Computed values

ordered Hf0.5Zr0.5O2 in Pc, nearest-neighbor Ga_Hf–Al_Zr pair, polar orthorhombic phase, Hf and Zr in alternate (001) planes, charge -1, spin 1/2, about C1 symmetry, nucleus: Hf with 7 O at 2.02 to 2.27 Å, 3.23 Å from the atom with the most spin / PBEsol on HSE06 geometries (remark: this charge is never the stable one; the isotropic part lacks core polarization) / isotropic ¹⁷⁷Hf hyperfine coupling a: -1.05 MHz / axial ¹⁷⁷Hf hyperfine coupling b (A∥ = a + 2b): -0.10 MHz
bare monoclinic HfO2(-111), N atom (in C4H12NSi; bonded to 2 C and Si, and to Hf of the surface) of the adsorbed product of the step SiH2(NEt2)2 → SiH2(NEt2)* + NEt2*, coverage 0.76 per nm² / r2SCAN on r2SCAN+rVV10 geometries (remark: the product may have lower forms) / Bader charge of N (ground state): -1.51 e / Bader charge of N (with the core hole, counting its charge): -1.32 e / adsorbate's gain of Bader electrons with the core hole (which overstates the charge transfer): 0.18
a-ZrF4, reaction ZrBr* + 3 F* → Zr vacancy + ZrF3Br(g) at a top Zr atom (originally bonded to 6 F), lateral cell area of 1.39 nm² / ωB97M-V//r2SCAN+rVV10 (remark: not checked against measurements; one site of one small amorphous model) / desorption energy of the etch product: 2.90 eV
TiTaN2 in I41/amd, H_i center, P_H2 = 1 bar, solid solution only, compounds not considered / RPBE on rescaled r2SCAN geometries (remark: not checked against measurements; the real crystal is probably full of vacancies, unlike this ideal one) / log10 of the solubility in H atoms per host atom (100 °C): -35.7 / log10 of the solubility in H atoms per host atom (400 °C): -21.4 / log10 of the solubility in H atoms per host atom (800 °C): -14.9
wurtzite AlN in P63mc, Ta_Al center, charge -1, spin 3/2, about Cs symmetry, nucleus: Al with 4 N at 1.85 to 1.91 Å, 3.34 Å from the atom with the most spin / DD-PBE0 on HSE06 geometries (remark: sensitive to the k-mesh; the isotropic part lacks core polarization) / isotropic ²⁷Al hyperfine coupling a: 11.2 MHz / axial ²⁷Al hyperfine coupling b (A∥ = a + 2b): 0.66 MHz
BH2 adsorbed on Mo(110) precovered with 2.3 acac per nm², 1.75 nm² cell, acac: acetylacetonate / rev-vdW-DF2 (remark: the layer rearranges into a higher form than its reference, and a lower one may exist; the layer has a lower arrangement that the search missed) / net Bader charge on the adsorbate: -0.73 e / work function change on adsorption: -0.06 eV / highest harmonic wavenumber of the adsorbate: 2293 cm-1
fluorinated MgO(111) with 13.1 bridging fluorine atoms per nm², after uptake of 4.4 HF per nm², reaction HF(g) → HF(surface, split or whole), lateral cell area of 0.92 nm² / HSE06//r2SCAN+rVV10 (remark: not checked against measurements; a rebuilt layer, which a real surface needn't reach) / mean reaction energy (from zero up to this coverage): -0.95 eV / mean reaction energy (from 2.2 per nm² up to this coverage): -1.72 eV
α-cristobalite SiO2(101) with 4.9 single silanols per nm², loss peak (mostly the O-H stretch of weakly hydrogen-bonded OH bonded to Si) in the infrared difference spectrum (after less before, reacting groups only, field normal to the surface, 20 cm-1 line width) of the step Hf-O-H* + AlMe3 → Hf-O-AlMe2* + CH4 (earlier: HfCl4 binds at O-H and loses Cl as HCl, then H2O replaces the grafted group's Cl with OH, releasing HCl (three times)), 1.6 nm² cell / r2SCAN+rVV10 (remark: such values missed their lab check in r2SCAN+rVV10; the product may have lower forms) / harmonic wavenumber: 3678 cm-1
the reaction PtF6* → PtF5* + F* on Si-terminated PtSi(011) (axes b < a < c) precovered with 15.8 Si per nm², 1.58 nm² cell / RPBE//rev-vdW-DF2 (remark: the surface itself rearranges; the layer rearranges into a lower form than its reference; the search may have missed a lower arrangement of the layer; no saddle, as the path falls straight to the products; a reactant or product has no intact minimum; further bonds break past the saddle) / energy of the proposed path's top relative to the gas-phase reactant: -6.17 eV
4H-SiC, nearest-neighbor B_Si–B_Si pair, 4H polytype, charge 0, C1 symmetry, local vibrational mode: the 3rd highest of 4, mostly of atoms other than the defect's B and B, in a phonon gap / RPBE at r2SCAN's lattice (remark: its lab check passed, but had no case like this) / harmonic wavenumber: 695 cm-1
sphalerite-structure BeO:Zn (41.7 at.% of cations), fully relaxed Be28Zn20O48 supercell, one special quasi-random structure / r2SCAN+rVV10 / mean Bader charge of Be: 1.76 e / mean Bader charge of Zn: 1.27 e / mean Bader charge of O: -1.56 e
Langmuir–Hinshelwood step IrCl(CO)3* + B* → Ir(CO)3* + BCl* on the (111) surface of Ir precovered with 21.3 B per nm², simulation cell of 1.03 nm² in the surface plane / r2SCAN+rVV10//rev-vdW-DF2 (remark: the same calculation in rev-vdW-DF2 missed its lab check on clean surfaces' barriers; the search may have missed a lower arrangement of the layer) / energy of the transition state less that on the clean surface, both relative to the gas: 2.26 eV
clean Ge(111)-(2×2) adatom reconstruction, reaction SiH3CH3(g) → SiH3* + CH3* (dissociative adsorption; SiH3 goes to the Ge rest atom and CH3 to the Ge adatom) at an adatom and the nearest rest atom (bare Ge and bare Ge), 1.66 nm² slab cell / r2SCAN+rVV10 / Si-Ge distance at the transition state (a bond that the reaction forms): 2.64 Å / C-Ge distance at the transition state (a bond that the reaction forms): 2.35 Å / Si-C distance at the transition state (a bond that the reaction breaks): 2.27 Å / lower bound on the transition state's imaginary frequency: 409 cm-1
Si(110) surface with its remaining dangling bonds terminated by H, reaction SiH3CH3(g) → SiH2CH3* + H* (dissociative adsorption) at two top atoms that face each other across a trough (bare Si and bare Si), 1.25 nm² slab cell / transition-state theory on HSE06-D3(BJ)//r2SCAN+rVV10 (remark: r2SCAN+rVV10 missed its lab check on barriers) / log10 of the rate constant of crossing the barrier in s⁻¹ (from the adsorbed state, 800 °C): 12.1 / log10 of the rate constant of crossing the barrier in s⁻¹ (from the adsorbed state, 1000 °C): 12.2
organosilicate glass (SiCOH) with CH2 as a quarter of its bridges (modelled as Si32C16O48H32), reaction Si-C + CH3OH → Si-OCH3 + H-C of one molecule with one Si-C bond, at one 1.84 Å bond picked for a low product, with the attacked Si bonded to 3 O and 1 C, and the leaving C to 2 H and 2 Si at angles of 106°, 111° and 117° to the bond, before the molecule comes / r2SCAN+rVV10 (remark: the glass is a bond-switching model) / Bader charge of the attacked Si: 3.15 e / Bader charge of the leaving C: -1.39 e
GaN:Pb (P6₃mc) with [Pb] = 6.1×10²⁰ cm⁻³ (1.39% of Ga sites), periodic neutral impurities, r2SCAN lattice of the undoped host, spin-orbit coupling neglected / LAK on r2SCAN geometries (remark: not checked against measurements) / mean energy of the minority-spin Pb s level in the conduction band (above the valence band edge): 2.94 eV / bottom of the minority-spin Pb s level in the conduction band (above the valence band edge): 2.88 eV / top of the minority-spin Pb s level in the conduction band (above the valence band edge): 3.00 eV / filling of the minority-spin Pb s level in the conduction band: 0.0 % / share on Pb of the minority-spin Pb s level in the conduction band: 30 %
a-Si3N4 surface model with NH2 and NH terminations (areal densities of 4.3 and 4.3 nm⁻², respectively), band of the antisymmetric C-H stretch of CH3 bonded to N (the 2nd highest in wavenumber of 3 such; 4 modes per cell) at the reacting site after the step N-H* + Hf(NMe2)4 → N-Hf(NMe2)3* + HNMe2, lateral cell size 1.2 nm² / r2SCAN+rVV10 (remark: not checked against measurements; one small patch, and a learned potential made the glass; the product may have lower forms) / infrared intensity (per cell, field normal to the surface): 10 km/mol
a-InGaO (In:Ga = 2:1), O atom (bonded to 1 In and 2 Ga; to 2 In and 2 Ga without the defect; 2.98 Å from the defect) at interstitial H (charge -1; as a hydroxyl; nearest metals In at 2.8 Å, In at 2.9 Å, Ga at 2.9 Å, In at 3.0 Å and In at 3.1 Å) / LAK on r2SCAN geometries (remark: such values missed their lab check; a learned potential made the glass; metals trap two of the electrons, and in HSE06 such forms are almost never as stable as charge +1; includes a lasting rearrangement of the glass; the sign means little, as η is near 1) / quadrupole coupling C_Q of ¹⁷O: -3.94 MHz
aqueous conversion of [Co(C2HO4)(H2O)5]²⁺ (octahedral, singlet, ligand bound by 1 carboxyl O, protonated at carboxyl O) to [Co(C2HO4)(H2O)4]²⁺ (octahedral, singlet, ligand bound by 2 carboxyl O, protonated at carboxyl O), balanced by liquid water; ligand, in any protonation state: oxalate / ωB97M-V/SMD//B3LYP-D4 with 12 explicit outer waters and a learned potential's vibrations (remark: not checked against measurements; unsure by about 10 kJ/mol; a structure keeps a stray imaginary mode) / standard Gibbs energy change at 25 °C: 5.0 kJ/mol
bare (110)-oriented RuAl surface, ordered monolayer of the thiol C12H10S (R-SH → RS* + ½ H2, R = biphenyl-4-yl) / BEEF-vdW on rev-vdW-DF2 geometries (remark: not checked against measurements; r2SCAN+rVV10's magnetism here may be an artefact; a small difference, which magnifies errors; at one density or more, a ring has leant over, and binds through its carbons) / reaction energy per added molecule (on going from 3.19 to 3.99 per nm², negative if favourable): -2.4 eV
amorphous indium gallium zinc oxide with an atomic ratio of In:Ga:Zn = 3:1:2, O atom (bonded to 1 In and 2 Ga; 3.45 Å from the defect) at interstitial H (charge -1; as a hydroxyl; nearest metals Ga at 2.3 Å, In at 2.6 Å, In at 2.8 Å, In at 2.8 Å and Ga at 3.0 Å) / r²SCAN (remark: such values missed their lab check; a learned potential made the glass; it may ionize in a larger cell; metals trap two of the electrons, and in HSE06 such forms are almost never as stable as charge +1) / quadrupole coupling C_Q of ¹⁷O: 5.19 MHz / field-gradient asymmetry η: 0.28
otherwise clean GaAs(111)A-2x2, reaction PH3(g) + Cl* → PH2* + HCl(g) (exchange with a surface group; the molecule's H atom bonds to the surface group's Cl atom, and the rest of the molecule stays on the surface) at a surface Ga atom, neighbouring As site occupied by H, cell area 1.66 nm² / r2SCAN+rVV10 / zero-point correction to the adsorption energy before reaction: 0.07 eV / zero-point correction to the reaction energy (from the separated reactants to the separated products): -0.04 eV
bare wurtzite ZnO(10-10), ordered monolayer of the thiol C7H8S (R-SH → RS* + H*, R = benzyl, H* on a surface anion) / optB88-vdW on rev-vdW-DF2 geometries (remark: not checked against measurements; a small difference, which magnifies errors) / reaction energy per added molecule (on going from 2.39 to 2.98 per nm², negative if favourable): -1.9 eV / reaction energy per added molecule (on going from 2.98 to 3.98 per nm², negative if favourable): -2.3 eV
theta-Al2O3 in C2/m, nearest-neighbor H_i–V_Al pair, charge 0, spin 1, on the Al site with 4 O at a mean 1.77 Å, about C1 symmetry, nucleus: O with 3 Al at 1.80 to 1.94 Å, 4.78 Å from the atom with the most spin / PBEsol on HSE06 geometries / isotropic ¹⁷O hyperfine coupling a: -14.7 MHz / axial ¹⁷O hyperfine coupling b (A∥ = a + 2b): -31.3 MHz / quadrupole coupling eQVzz/h of ¹⁷O: -4.70 MHz / net spin on the atom (in its Voronoi cell): 0.392 electrons
amorphous Ga-Zn oxide (Ga:Zn = 5:1), Ga atom (bonded to 4 O at 1.82 to 1.88 Å) (the higher in coupling of 2 such), defect-free, quenched sample 5 / r²SCAN (remark: such values missed their lab check; a learned potential made the glass) / quadrupole coupling C_Q of ⁷¹Ga: 9.8 MHz / field-gradient asymmetry η: 0.52
gaseous Ir(NMe2)2, name: bis(dimethylamido)iridium / G0W0@ωB97X-D3(BJ)//ωB97X-D3(BJ) (remark: not checked against measurements) / binding energy of occupied level 1 (counted from the highest, with levels of like energy grouped): 7.4 eV / binding energy of occupied level 2 (counted from the highest, with levels of like energy grouped): 7.8 eV / binding energy of occupied level 3 (counted from the highest, with levels of like energy grouped): 7.9 eV / binding energy of occupied level 4 (counted from the highest, with levels of like energy grouped): 8.2 eV / binding energy of occupied level 5 (counted from the highest, with levels of like energy grouped): 8.4 eV / binding energy of occupied level 6 (counted from the highest, with levels of like energy grouped): 9.0 eV
the reaction Co(acac)2* → Co(acac)* + acac* on Si-terminated CoSi2(111) precovered with 4.7 I per nm², 1.49 nm² cell, acac: acetylacetonate / harmonic transition-state theory on RPBE//rev-vdW-DF2 (remark: getting through the layer probably has a higher barrier; may be too fast, as any rise to the separated fragments isn't counted) / log10 of the reaction probability per collision from the gas (300 °C, if the layer doesn't block it): -23.2
calcium- and hafnium-codoped wurtzite AlN, with 16.7% and 16.7% of cation sites occupied, respectively, (0001) film, -2% biaxial strain, Al32Ca8Hf8N48 SQS cell, homogeneous polarization switching via the h-BN-like structure / GGA-PBEsol (remark: the same calculation in r2SCAN+rVV10 missed its lab check; real films switch at far lower fields) / intrinsic coercive field from the path's steepest slope (forward): 35.3 MV/cm / intrinsic coercive field from the path's steepest slope (backward): 34.3 MV/cm
TaN in P-6m2, cleavage along a (10-10) plane doped with Mn at Ta sites, WC prototype, Mn coverage 2.95 nm⁻², i.e. 1 Mn per 4 primitive in-plane cells, charge-neutral supercell, cut through an interplanar gap of 1.70 Å, one face N-terminated and the other Ta-terminated / PBEsol on rescaled r2SCAN geometries (remark: not checked against measurements; may be of another magnetic state; the clean faces are a reconstruction, which may need heat to form) / change in the relaxed work of separation per Mn atom (its segregation energy from the crystal to the new surface, negative if it embrittles): -0.13 eV / relative change in the relaxed work of separation (from the pure crystal's): -1.4 % / relaxed work of separation (both faces together): 4.14 J/m²
an O vacancy near the interface of amorphous HfO2 on amorphous In2O3, 0.6 Å into the amorphous In2O3 from interface 1, at a site bonded to 1 Hf + 2 In / HISS (remark: one site in one model; a lower state of another sort isn't counted; a lower structure may be missing; the same calculation in HSE06 missed its lab check) / effective correlation energy U (charge +1): -1.02 eV
hydroxylated (-111) face of monoclinic-phase ZrO2 bearing 4.5 bridging OH groups per square nanometer, surface Zr atom (bonded to 7 O and H; 1.7 Å below the adsorbate-free surface's top heavy atom) beside intact adsorbed trisilylamine, adsorption density 0.75 nm⁻² / PBEsol ΔSCF on r2SCAN+rVV10 geometries (remark: its lab check passed, but had no case like this; less sure for a transition metal in a compound) / core-level Zr 3d5/2 binding-energy shift (relative to the substrate's own line): 0.08 eV
Ta2C in P-3m1, Cl_i center, most stable site, Cl replaces C and kicks it off its lattice site, Cl bonded to 6 Ta, displaced C off-lattice / r²SCAN / shortest Cl-Ta distance: 2.36 Å / distance of Cl from the nearest ideal C site (a vacated one): 0.01 Å